First-principles data

rhombohedral TiMg$_{2}$SiO$_{6}$ [No. 146] by rigid-ion Morse (force field) -> Voigt–Reuss–Hill shear modulus 79.08 GPa, Hill-averaged Young's modulus 206.5 GPa, stiffness matrix element C11 347.5 GPa, stiffness matrix element C12 148.1 GPa, stiffness matrix element C13 80.40 GPa, stiffness matrix element C33 299.1 GPa
cubic Mo$_{2}$NbTi [No. 225] by MACE-MPA-0 (machine-learned potential) -> Voigt–Reuss–Hill shear modulus 36.36 GPa, Hill-averaged Young's modulus 102.3 GPa, stiffness matrix element C11 317.0 GPa, stiffness matrix element C12 114.7 GPa, stiffness matrix element C44 15.26 GPa, ν (Hill average) 0.406
hexagonal diamond Si by MACE-MPA-0 (machine-learned potential) -> Voigt–Reuss–Hill shear modulus 53.12 GPa, Hill-averaged Young's modulus 132.3 GPa, stiffness matrix element C11 158.6 GPa, stiffness matrix element C12 58.16 GPa, stiffness matrix element C13 32.42 GPa, stiffness matrix element C33 216.9 GPa [observed: Si (Fd-3m): shear modulus = 68.1 GPa (treated as isotropic solid); Si (diamond cubic, Fd-3m): Young's modulus = 179 GPa (298 K)]
MgCd3S3Se [Pm] by PET-MAD-S 1.6 (machine-learned potential) -> Voigt–Reuss–Hill shear modulus 16.85 GPa, Hill-averaged Young's modulus 46.00 GPa
trigonal Ti$_{2}$WZrN$_{4}$ [No. 164] by PET-OMat-S (machine-learned potential) -> Voigt–Reuss–Hill shear modulus 150.9 GPa, Hill-averaged Young's modulus 380.4 GPa, stiffness matrix element C11 424.6 GPa, stiffness matrix element C12 125.8 GPa, stiffness matrix element C13 194.0 GPa, stiffness matrix element C33 543.3 GPa
orthorhombic Ag$_{2}$Se [No. 63], initial structure: Pnma by DFT-LDA -> Voigt–Reuss–Hill shear modulus 11.77 GPa, Hill-averaged Young's modulus 31.87 GPa, E − E(Cmcm) 0.72 meV per atom, ν (Hill average) 0.354, polycrystalline longitudinal sound velocity 2.574 km s⁻¹, polycrystalline transverse sound velocity 1.224 km s⁻¹
trigonal Ga$_{4}$PAsSb$_{2}$ [No. 156] by PET-MAD-S 1.6 (machine-learned potential) -> Voigt–Reuss–Hill shear modulus 35.61 GPa, Hill-averaged Young's modulus 88.75 GPa, stiffness matrix element C11 107.3 GPa, stiffness matrix element C12 37.12 GPa, stiffness matrix element C13 25.64 GPa, stiffness matrix element C33 133.5 GPa
orthorhombic Ga$_{3}$PBi$_{2}$ [No. 44] by PET-MAD-S 1.6 (machine-learned potential) -> Voigt–Reuss–Hill shear modulus 30.30 GPa, Hill-averaged Young's modulus 75.41 GPa
monoclinic MoTiHf$_{2}$O$_{8}$ [No. 3] by CHGNet 0.3.0 (machine-learned potential) -> Voigt–Reuss–Hill shear modulus 32.21 GPa, Hill-averaged Young's modulus 89.93 GPa, ν (Hill average) 0.396, polycrystalline longitudinal sound velocity 5.362 km s⁻¹, polycrystalline transverse sound velocity 2.226 km s⁻¹, Debye temperature from elastic wave velocities 315.8 K
monoclinic ordered Zn$_{0.25}$Hg$_{0.75}$S [No. 8] by PET-OMAD-S (machine-learned potential) -> Voigt–Reuss–Hill shear modulus 17.71 GPa, Hill-averaged Young's modulus 48.43 GPa
hexagonal In$_{2}$ZnGeO$_{6}$ [No. 187] by MACE-MPA-0 (machine-learned potential) -> Voigt–Reuss–Hill shear modulus 40.04 GPa, Hill-averaged Young's modulus 107.5 GPa, stiffness matrix element C11 213.4 GPa, stiffness matrix element C12 140.6 GPa, stiffness matrix element C13 92.02 GPa, stiffness matrix element C33 96.75 GPa
LaPtZnGa [R3m] by PET-OMAD-S (machine-learned potential) -> Voigt–Reuss–Hill shear modulus 20.39 GPa, Hill-averaged Young's modulus 56.78 GPa, stiffness matrix element C11 133.1 GPa, stiffness matrix element C12 104.1 GPa, stiffness matrix element C13 62.51 GPa, stiffness matrix element C33 98.60 GPa
rhombohedral Nb$_{3}$Hf$_{2}$N$_{5}$ [No. 166] by PET-MAD-S 1.6 (machine-learned potential) -> Voigt–Reuss–Hill shear modulus 105.4 GPa, Hill-averaged Young's modulus 274.6 GPa, stiffness matrix element C11 361.1 GPa, stiffness matrix element C12 144.3 GPa, stiffness matrix element C13 183.8 GPa, stiffness matrix element C33 337.4 GPa
Ti4CN3 [Pm-3m] by PET-OMat-S (machine-learned potential) -> Voigt–Reuss–Hill shear modulus 174.3 GPa, Hill-averaged Young's modulus 428.7 GPa, stiffness matrix element C11 528.3 GPa, stiffness matrix element C12 132.7 GPa, stiffness matrix element C44 160.2 GPa, ν (Hill average) 0.230
Co2PtIrSi4 [Pm] by PET-OMat-S (machine-learned potential) -> Voigt–Reuss–Hill shear modulus 85.18 GPa, Hill-averaged Young's modulus 221.9 GPa
cubic AlB$_{3}$P$_{4}$ [No. 215] by AM05 -> Voigt–Reuss–Hill shear modulus 102.0 GPa, Hill-averaged Young's modulus 244.5 GPa, stiffness matrix element C11 243.1 GPa, stiffness matrix element C12 81.05 GPa, stiffness matrix element C44 119.1 GPa
zinc-blende MgTe by GGA-PBE -> Voigt–Reuss–Hill shear modulus 12.50 GPa, Hill-averaged Young's modulus 33.41 GPa, stiffness matrix element C11 44.36 GPa, stiffness matrix element C12 28.97 GPa, stiffness matrix element C44 17.30 GPa
rhombohedral MnFe$_{3}$ [No. 166] by MEAM (force field) -> Voigt–Reuss–Hill shear modulus 80.09 GPa, Hill-averaged Young's modulus 206.8 GPa, stiffness matrix element C11 296.2 GPa, stiffness matrix element C12 109.2 GPa, stiffness matrix element C13 88.07 GPa, stiffness matrix element C33 322.5 GPa
cubic Ir$_{3}$Fe [No. 221] by PET-OMat-S (machine-learned potential) (remark: not the ground state) -> Voigt–Reuss–Hill shear modulus 160.1 GPa, Hill-averaged Young's modulus 353.8 GPa, stiffness matrix element C11 300.1 GPa, stiffness matrix element C12 73.94 GPa, stiffness matrix element C44 202.1 GPa, ν (Hill average) 0.105
rhombohedral Hg$_{7}$S$_{6}$Se [No. 160] by Stillinger-Weber (force field) -> Voigt–Reuss–Hill shear modulus 23.30 GPa, Hill-averaged Young's modulus 62.53 GPa, stiffness matrix element C11 100.1 GPa, stiffness matrix element C12 50.72 GPa, stiffness matrix element C13 46.95 GPa, stiffness matrix element C33 103.4 GPa
trigonal AlGaSc$_{6}$N$_{8}$ [No. 156] by MACE-MPA-0 (machine-learned potential) (remark: doubtful) -> Voigt–Reuss–Hill shear modulus 71.90 GPa, Hill-averaged Young's modulus 187.1 GPa, stiffness matrix element C11 218.2 GPa, stiffness matrix element C12 141.9 GPa, stiffness matrix element C13 98.25 GPa, stiffness matrix element C33 299.1 GPa
rhombohedral BiSb$_{3}$S$_{3}$Te$_{3}$ [No. 160] by PET-OMat-S+D3(BJ) (machine-learned potential) -> Voigt–Reuss–Hill shear modulus 13.90 GPa, Hill-averaged Young's modulus 36.39 GPa, ν (Hill average) 0.309
rhombohedral MoSnLi$_{2}$O$_{6}$ [No. 148] by PBEsol+U -> Voigt–Reuss–Hill shear modulus 79.57 GPa, Hill-averaged Young's modulus 199.6 GPa, stiffness matrix element C11 245.5 GPa, stiffness matrix element C12 62.18 GPa, stiffness matrix element C13 97.84 GPa
cubic perovskite PbCsI$_{3}$ by PET-MAD-S 1.6 (machine-learned potential) -> Voigt–Reuss–Hill shear modulus 7.17 GPa, Hill-averaged Young's modulus 18.64 GPa, stiffness matrix element C11 37.37 GPa, stiffness matrix element C12 4.51 GPa, stiffness matrix element C44 3.80 GPa, ν (Hill average) 0.299